First-principles data

Compound, Space group, Theory, Calculated E_g (direct) [eV]
AgCsS3Zr, Cmcm, HSE06, 1.64